First-principles data

PET-MAD-S 1.6 (machine-learned potential) gives BaSiGe (I41md, #109) a shear modulus (Hill average) of 24.57 GPa, a Young's modulus (Hill average) of 61.75 GPa, a highest zone-centre vibration of the computed cell of 338.4 cm⁻¹ and an energy of mixing from BaGe2 and BaSi2 in the I41/amd structure of 5.423 meV/atom.
EAM (force field) gives FeCoPdNi (Pmmm) a shear modulus (Hill average) of 52.62 GPa, a Young's modulus (Hill average) of 141.8 GPa and a Poisson's ratio (Hill average) of 0.348.
MACE-MPA-0+D3(BJ) (machine-learned potential) gives KLaC2O6 (Cm, #8) a shear modulus (Hill average) of 18.66 GPa, a Young's modulus (Hill average) of 46.74 GPa, a Poisson's ratio (Hill average) of 0.253, a longitudinal speed of sound in a polycrystal of 3.974 km/s, a transverse speed of sound in a polycrystal of 2.286 km/s and an elastic Debye temperature of 314.6 K.
MACE-MPA-0 (machine-learned potential) predicts that Mg9Zn2CdO12 (C2/m) has a shear modulus (Hill average) of 86.39 GPa, a Young's modulus (Hill average) of 217.1 GPa, a highest zone-centre vibration of the computed cell of 582.2 cm⁻¹ and an energy of mixing from Mg3ZnO4 and Mg3CdO4 in the R-3m structure of 9.417 meV/atom.
MACE-MPA-0 (machine-learned potential) predicts that Y2Mn2AlSb (Amm2, #38) has a shear modulus (Hill average) of 34.15 GPa, a Young's modulus (Hill average) of 84.44 GPa, a Poisson's ratio (Hill average) of 0.236, a longitudinal speed of sound in a polycrystal of 4.192 km/s, a transverse speed of sound in a polycrystal of 2.463 km/s and an elastic Debye temperature of 292.5 K.
PET-OMat-S (machine-learned potential) predicts that TiIrSi2 (Pmn21) has a shear modulus (Hill average) of 35.94 GPa, a Young's modulus (Hill average) of 100.9 GPa, a Poisson's ratio (Hill average) of 0.404, a longitudinal speed of sound in a polycrystal of 5.075 km/s, a transverse speed of sound in a polycrystal of 2.039 km/s and an elastic Debye temperature of 283.8 K.
MACE-MPA-0 (machine-learned potential) predicts that CoNi3Si2 (P21/m, #11) has a shear modulus (Hill average) of 79.26 GPa and a Young's modulus (Hill average) of 209.2 GPa.
PET-OMat-S (machine-learned potential) predicts that Co2Al3 (C2/m, #12) has a shear modulus (Hill average) of 59.83 GPa, a Young's modulus (Hill average) of 150.9 GPa and a Poisson's ratio (Hill average) of 0.261.
PBE gives InGa3Sb4 (Amm2) (remark: doubtful) a shear modulus (Hill average) of 24.32 GPa, a Young's modulus (Hill average) of 61.48 GPa, a Poisson's ratio (Hill average) of 0.264 and a Vickers hardness (empirical estimate) of 3.673 GPa.
PET-OMAD-S (machine-learned potential) predicts that Sn2Si3CGe4 (Imm2, #44) has a shear modulus (Hill average) of 36.08 GPa, a Young's modulus (Hill average) of 93.61 GPa, a Poisson's ratio (Hill average) of 0.297 and a Vickers hardness (empirical estimate) of 5.448 GPa.
MACE-MPA-0 (machine-learned potential) predicts that Y3NiPd2Al3 (P-6) has a shear modulus (Hill average) of 33.44 GPa, a Young's modulus (Hill average) of 88.26 GPa, a highest zone-centre vibration of the computed cell of 260.6 cm⁻¹, an energy of mixing from YPdAl and YNiAl in the P-62m structure of 14.65 meV/atom, a Poisson's ratio (Hill average) of 0.320 and a longitudinal speed of sound in a polycrystal of 4.676 km/s.
PBE+D3(BJ) gives ordered In0.75Ga0.25S (P3m1, #156) a shear modulus (Hill average) of 17.23 GPa, a Young's modulus (Hill average) of 43.55 GPa, an elastic constant C11 of 79.39 GPa and an elastic constant C12 of 25.12 GPa.
r²SCAN+D3(BJ)-ATM predicts that 2H-AlP has a shear modulus (Hill average) of 50.05 GPa, a Young's modulus (Hill average) of 127.2 GPa, an elastic constant C11 of 166.5 GPa, an elastic constant C12 of 63.76 GPa, an elastic constant C13 of 45.82 GPa and an elastic constant C33 of 189.2 GPa.
MACE-MPA-0 (machine-learned potential) gives CdGa2O4 (R3m, #160) a shear modulus (Hill average) of 37.16 GPa, a Young's modulus (Hill average) of 100.9 GPa, an elastic constant C11 of 203.7 GPa, an elastic constant C12 of 102.6 GPa, an elastic constant C13 of 64.97 GPa and an elastic constant C33 of 191.3 GPa.
PET-OMat-S (machine-learned potential) gives Fe6Co2PtNi3 (Amm2, #38) a shear modulus (Hill average) of 60.68 GPa, a Young's modulus (Hill average) of 161.9 GPa and a Poisson's ratio (Hill average) of 0.334.
PBEsol gives ordered In0.5Al1.5O3 (R3, #146) a shear modulus (Hill average) of 116.2 GPa, a Young's modulus (Hill average) of 295.3 GPa, an elastic constant C11 of 408.0 GPa and an elastic constant C12 of 161.5 GPa.